Simulation summary

bare TiN(100) slab, reaction Mo(cht)(CO)3 → C10H7MoO3* + H* (by C-H scission, with the H going to the surface's N; Mo(cht)(CO)3 = tricarbonyl(cycloheptatriene)molybdenum), slab cell with a surface area of 1.16 nm²; optB88-vdW//r²SCAN+rVV10 (remark: not checked against measurements); E(adsorbed products) − E(separated reactants), with the surface annealed -0.53 eV
gadolinium substituting for aluminum at the 180-degree domain wall on (21-30) in wurtzite AlN, IDB* with kinks 2.5 u.c. apart, migration step = shift of the existing kinks, q = 0, A_wall = 82 Å² per defect; r²SCAN on r²SCAN+rVV10 geometries (remark: not checked against measurements); magnitude of the defect energy difference between the two domains 0.000 eV
amorphous InGaZnO4 of low density (5.24 g/cm³), nearest metal to an H on metal at interstitial H (charge -1); r²SCAN ΔSCF (remark: not checked against measurements; a learned potential made the glass; some sites include a lasting rearrangement of the glass; most sites probably have a lower form); 1σ scatter in ΔE_B(In 3d) over 10 sites where the atom is In 0.31 eV
tetragonal (P42/nmc) Hf0.5Zr0.5O2 with Ti on 6.25% of the cation sites, clamped to the polar phase's (001) plane at -2% biaxial strain, in its own lowest orientation, one quasi-random Hf15Zr15Ti2O64 cell; DFT-PBEsol (remark: not checked against measurements); smallest pseudocubic lattice constant 4.914 angstrom; b_pc (a_pc ≤ b_pc ≤ c_pc) 5.097 angstrom; longest pseudocubic lattice parameter 5.129 angstrom